First-principles data

formula & space group & functional & result \\
\hline
lithium silver hafnium selenide LiAgHfSe$_3$ & P2$_1$/m & r²SCAN & calculated least direct gap 1.37 eV; calculated band gap with spin-orbit coupling 1.31 eV \\
lithium barium uranium sulfide Li$_2$BaU$_2$S$_7$ & I4/mmm & HSE06 & calculated least direct gap 2.04 eV \\